Compound	Method	Adhesion energy [meV/Å²]	Interlayer separation [Å]	Interfacial dipole [eV]
SnS$_{2}$/InSe vdW heterojunction	r2SCAN+rVV10	11.8	3.47	0.00350
PtO$_{2}$/SnSe$_{2}$ vdW heterojunction	r2SCAN+rVV10	15.4	3.01	0.192